Compound; System; Method; Result
the transition state of the gas-phase protolysis VOCl3 + CH3OH → VO(CH3O)Cl2 + HCl; singlet path; ωB97X-D3(BJ); "V-Cl distance (breaking bond) 2.67 Å; V-Cl Mayer bond order (breaking bond) 0.49; H-O distance (breaking bond) 1.34 Å; H-O Mayer bond order (breaking bond) 0.26; V-O distance (forming bond) 1.87 Å; V-O Mayer bond order (forming bond) 0.77"
product complex for the gas-phase ligand-exchange reaction VCl4 + Al(C2H5)3 → V(C2H5)Cl3 + Al(C2H5)2Cl; doublet; ωB97X-D3(BJ); "V-Cl distance (bond that the reaction breaks) 2.47 Å; V-Cl Mayer bond order (bond that the reaction breaks) 0.56; Al-C distance (bond that the reaction breaks) 4.74 Å; Al-C Mayer bond order (bond that the reaction breaks) 0.00; V-C distance (bond that the reaction forms) 1.99 Å; V-C Mayer bond order (bond that the reaction forms) 1.09"